Calculated properties

MgSiO3 in the amorphous state, one Ne atom, energetically preferred site in one glass model, centered 2.7 Å from the nearest atom of the unperturbed network, closest approach Ne–O at 2.83 Å
functional: rev-vdW-DF2 on r2SCAN+rVV10 geometries
remark: not checked against measurements; a learned potential made the glass; bonds of the glass change; counted from a lower form of the glass
E_sol (vs. free gas, < 0 if bound): -0.06 eV

V2N (vanadium nitride) in P-31m, #162, Mn_N, lowest-energy inequivalent site
functional: r²SCAN
remark: not checked against measurements
defect formation energy of dissolved Mn, chemical potentials set by bulk Mn and N2: 6.19 eV

TiC (titanium carbide) in Fm-3m, #225, In_C
functional: optB86b-vdW on r2SCAN geometries
remark: not checked against measurements
solution energy of In relative to bulk In and diamond: 6.09 eV

an extra Pd atom in amorphous Ni50Ta50, relaxed from the largest voids, mean over sites
functional: PBEsol on r2SCAN geometries
remark: not checked against measurements; a learned potential made the glass
solution energy with respect to elemental bulk Pd: 0.15 eV
insertion energy at the transition state of the easiest hop, with respect to bulk Pd: 1.94 eV

Ta4N5 (tantalum nitride) in I4/m, #87, Ni_i
functional: RPBE on r2SCAN geometries
remark: not checked against measurements
Ni defect formation energy (reference: elemental bulk Ni): 2.19 eV

amorphous Si3N4 with one added Nb atom, net charge +3, Fermi energy at midgap, cell average over ground-state sites
functional: PBEsol on r2SCAN geometries
remark: not checked against measurements; a learned potential made the glass; the guest binds to a flaw of the glass in some cells; this method may prefer other sites
solution energy with respect to elemental bulk Nb: 2.94 eV
dissolution energy with respect to a free Nb atom: -4.77 eV

TiSi2O6 in the amorphous state, one He atom, energetically preferred site in one glass model, centered 2.76 Å from the nearest atom of the unperturbed network, closest approach He–O at 2.84 Å
functional: r2SCAN on r2SCAN+rVV10 geometries
remark: not checked against measurements; a learned potential made the glass; bonds of the glass change; counted from a lower form of the glass
E_sol (vs. free gas, < 0 if bound): 0.01 eV

VN in P-6m2, Ag substitutional on N, chemical potentials bounded by the elemental phases or spontaneous vacancy formation, competing compounds not considered
functional: r²SCAN
remark: not checked against measurements
solution energy of Ag under V-rich conditions, relative to bulk Ag: 9.45 eV
solution energy of Ag under N-rich conditions, relative to bulk Ag: 12.16 eV

amorphous Ru37Ta37N26 with one added Ge atom, seeded in the largest open-volume sites and relaxed, site-averaged
functional: r²SCAN
remark: not checked against measurements; a learned potential made the glass
solution energy with respect to elemental bulk Ge: 1.15 eV

hydrogenated a-Si containing 10 atomic percent hydrogen (represented by H12Si108), one Kr atom, energetically preferred site in one glass model, centered 2.48 Å from the nearest atom of the unperturbed network, closest approach Kr–H at 2.69 Å
functional: r2SCAN on r2SCAN+rVV10 geometries
remark: not checked against measurements; a learned potential made the glass
E_sol (vs. free gas, < 0 if bound): 0.17 eV

amorphous Ru37Ta37N26 with one added B atom, seeded in the largest open-volume sites and relaxed, site-averaged
functional: RPBE on r2SCAN geometries
remark: not checked against measurements; a learned potential made the glass
solution energy with respect to elemental bulk B: 0.18 eV

an extra V atom in amorphous Hf41Si11N48, relaxed from the largest voids, mean over sites
functional: PBEsol on r2SCAN geometries
remark: not checked against measurements; a learned potential made the glass
solution energy with respect to elemental bulk V: 0.37 eV

Zr2Al2O7 in the amorphous state, one Ne atom, energetically preferred site in one glass model, centered 2.14 Å from the nearest atom of the unperturbed network, closest approach Ne–O at 2.36 Å
functional: r2SCAN+rVV10
remark: not checked against measurements; a learned potential made the glass
E_sol (vs. free gas, < 0 if bound): 0.89 eV
ZPE correction to the solution energy: 0.05 eV

MoSi2 (molybdenum silicide) in I4/mmm, #139, Re_Mo
functional: r²SCAN
remark: not checked against measurements; may not be converged with the cell's size
dissolution energy of Re with elemental bulk Re and Mo as reference states: 0.28 eV

an extra Y atom in amorphous Ti38B25N37, relaxed from the largest voids, mean over sites
functional: r²SCAN
remark: not checked against measurements; a learned potential made the glass
solution energy with respect to elemental bulk Y: -1.13 eV

SnO2 in the amorphous state, one N2 molecule, energetically preferred site in one glass model, centered 2.63 Å from the nearest atom of the unperturbed network, closest approach N–O at 2.61 Å
functional: rev-vdW-DF2 on r2SCAN+rVV10 geometries
remark: not checked against measurements; a learned potential made the glass; for the intact gas, which may also react with the glass
E_sol (vs. free gas, < 0 if bound): 0.11 eV